Simulation summary

Formula & Space group & System & Functional & Remark & Result \\
\hline
4H-SiC & P63mc & Ga on Si's site next to vanadium (V, which isn't a vacancy) on Si's site, 4H polytype, charge -1, spin 1/2, on the hexagonal site of Si and the quasi-cubic site of Si, about Cs symmetry, nucleus: C with 3 Si at 1.87 Å and 1 V at 1.97 Å, 1.97 Å from the atom with the most spin, mean of 2 alike & DD-PBE0 on HSE06 geometries & - & A_iso(¹³C) -15.9 MHz; ¹³C anisotropic hyperfine parameter b (A∥ = a + 2b) 0.84 MHz; spin-up minus spin-down electron count in the atom's Voronoi cell -0.008 electrons \\
amorphous In-Zn oxide (In:Zn = 1:2) & - & O atom (bonded to 1 In and 2 Zn; 3.03 Å from the defect) at interstitial H (charge -1; as a hydroxyl; nearest metals Zn at 2.5 Å, Zn at 2.6 Å, Zn at 2.6 Å, In at 2.7 Å and In at 2.7 Å) & r2SCAN meta-GGA & such values missed their lab check; a learned potential made the glass; it may ionize in a larger cell; metals trap two of the electrons, and in HSE06 such forms are almost never as stable as charge +1; includes a lasting rearrangement of the glass & C_Q(¹⁷O) 3.52 MHz; η (EFG) 0.82 \\
an O vacancy with added H and F near the interface of SiO2 on the polar faces of 4H-SiC & - & 0.9 Å into the amorphous SiO2 from interface 1, the Si face, (0001), of 4H-SiC against SiO2 & TASK & one site in one model; a metastable level in HSE06; the same calculation in HSE06 missed its lab check & defect level (+2/+1) above E_V of 4H-SiC 2.05 eV \\
O6Pb2TiZr & #160 & Ce atom occupying a Zr lattice site & HSE06 hybrid DFT & this charge state isn't settled & r_min(Ce–O), charge state q = +4 2.08 Å; off-centre displacement of the Ce atom at charge +4 0.19 Å; r_min(Ce–O), charge state q = 0 2.12 Å; off-centre displacement of the Ce atom at charge 0 0.14 Å; r_min(Ce–O), charge state q = -1 2.23 Å; off-centre displacement of the Ce atom at charge -1 0.04 Å \\
m-HfO2 & - & N interstitial adjacent to a Nb atom occupying a Hf lattice site, charge +1, spin 1/2, about C1 symmetry, nucleus: O with 1 N at 1.33 Å, 1 Nb at 2.03 Å and 2 Hf at 2.52 to 2.75 Å, part of the defect, 1.33 Å from the atom with the most spin & r2SCAN on HSE06 geometries & this charge is never the stable one; in a test radical the isotropic part was over 25% off the all-electron value & a_iso(¹⁷O) -46.9 MHz; electron–nuclear dipolar coupling constant T for ¹⁷O (A∥ = A_iso + 2T) -59.8 MHz \\
single chromium adatom at an A-type step, with its square microfacet, on Cu(111) & - & - & transition-state theory on r2SCAN+rVV10 & this method missed its lab check on barriers & hopping rate per path for step descent at 25 °C 180 s⁻¹; hopping rate per path for step descent at 100 °C 19000 s⁻¹; hopping rate per path for step descent at 250 °C 3.6e+06 s⁻¹; hopping rate per path for step descent at 400 °C 6.8e+07 s⁻¹ \\
gas-phase dissociative ionization e⁻ + Nb(tBu)F4 → Nb(tBu)F3⁺ + F + 2 e⁻ & - & - & PBE0-D3(BJ)//ωB97X-D3(BJ) & not checked against measurements & thermochemical reaction threshold ΔE(0 K) 12.11 eV \\
atomic O adsorbate on Si-terminated Mo3Si(110) with a preadsorbed O density of 17.7 per nm² & - & supercell area of 1.35 nm² & optB88-vdW//rev-vdW-DF2 & the same calculation in rev-vdW-DF2 missed its lab check on clean surfaces; the surface itself rearranges; the layer rearranges into a lower form than its reference; the layer has a lower arrangement that the search missed; may include a further rebuilding of the surface & formation energy with H2O(g) and H2(g) as reference states -1.02 eV; E_ads − E_ads(clean surface), positive if weaker -0.25 eV \\
Sn substituting for one Si atom at a depth of 4.6 Å in Si/Ti-terminated C54-TiSi2(131) & - & indices refer to a cell with a < b < c & r2SCAN+rVV10 on rescaled rev-vdW-DF2 geometries & the same calculation in rev-vdW-DF2 missed its lab check on pure metals & substitutional energy of Sn at the Si site (reference states: crystalline α-Sn and Si) 1.35 eV \\
HfSiO4 & I41/amd & Al on Si's site next to Al on Si's site, in its lowest form at each charge & DD-r2SCAN & not checked against measurements & relaxation volume of the defect with charge 0 8.2 Å³; strain derivative of the formation energy in charge state 0 under tensile biaxial strain in the (001) plane -30 meV/%; strain derivative of the defect formation energy for uniaxial stress along [100] (tensile strain positive), charge state 0, minimum over defect orientations -33 meV/%; maximum ∂E_form/∂ε over orientations, uniaxial tension along [100] with lateral relaxation, charge state 0 5 meV/% \\
monolayer h-BN & - & reaction ZnEt2 → ZnEt* + Et* (dissociative adsorption), cell area 1.35 nm² & rev-vdW-DF2//r2SCAN+rVV10 & r2SCAN+rVV10 missed its lab check on barriers & energy barrier relative to the adsorbed reactants 1.45 eV; TS energy relative to isolated reactants 0.98 eV; reverse barrier 0.12 eV; overall barrier height, max(E_j − E_i) over all states i and later states j 1.45 eV \\
elementary step H2O2* ⟶ OOH* + H* on an Ir(111) surface precovered with hexafluoroacetylacetonate at 1.9 nm⁻² & - & 1.61 nm² cell, hfac: hexafluoroacetylacetonate & harmonic transition-state theory on r2SCAN+rVV10//rev-vdW-DF2 & the same calculation in rev-vdW-DF2 missed its lab check on clean surfaces' barriers; the barrier may be far too high, as the path may not begin at the reactant's lowest pose; any barrier to entering the layer is left out; only an estimate, as no saddle converged; may be too fast, as any rise to the separated fragments isn't counted; a reactant or product has no intact minimum; further bonds break past the saddle & decadic logarithm of the reactive sticking coefficient at 300 °C in the absence of blocking by the layer -0.1 \\
Ru diffusion along the coincidence interface of Cu(111) with bcc Ta(110) & - & 14:10 surface unit cells, twist angle 10.2°, in-plane strain in Ta of 3.1% and -2.7% & r2SCAN meta-GGA & this method missed its lab check; an idealized interface; may depend on the cell's width & E_segr vs the solute in its ground-state site in bulk Cu (<0 = bound) -1.23 eV \\
CH3CH(CH3)NCCH2 adsorbate on a Ni/Si-terminated NiSi(010) slab (bulk axes b < a < c) & - & - & rev-vdW-DF2 & this method missed its lab check on binding energies & harmonic ΔG_ads at 200 °C, 10 Pa -1.39 eV; harmonic ΔG_ads at 300 °C, 10 Pa -1.08 eV; harmonic ΔG_ads at 400 °C, 10 Pa -0.78 eV \\
reaction Ru(C6H6)(chd)* → Ru(C6H6)* + chd* on Al/Ru-terminated RuAl(110) & - & chd: 1,3-cyclohexadiene & RPBE//rev-vdW-DF2 & the path may rise further; only an estimate, as no saddle converged; the reactant is unbound in this method, so this means little & forward barrier E_a,fwd, referenced to the adsorbed reactant 1.96 eV \\
a-In-Ga-O (cation ratio In:Ga = 1:2) & - & O atom (bonded to 1 In and 2 Ga; 3.99 Å from the defect) (the higher in coupling of 2 such) at an O vacancy holding two H (charge 0; as two H on metals; the missing O was bonded to 3 Ga; nearest metals Ga at 1.9 Å, Ga at 2.3 Å, Ga at 2.4 Å, Ga at 2.9 Å and Ga at 3.0 Å) & r2SCAN meta-GGA & such values missed their lab check; a learned potential made the glass & C_Q(¹⁷O) 5.82 MHz; η (EFG) 0.34 \\